{"formula": "gaseous ZnCl2(NMe3)⁻", "case": "doublet, anion of: dichloro(trimethylamine)zinc", "xc": "ωB97X-D3(BJ)", "Hirshfeld charge on Zn [e]": 0.06, "per-atom Cl Hirshfeld charge [e]": -0.49, "Hirshfeld charge on the trimethylamine ligand [e]": -0.08, "Zn Hirshfeld spin population": 0.73, "spin population (Hirshfeld) of each chlorine atom": 0.07, "Hirshfeld spin population on the trimethylamine ligand": 0.12}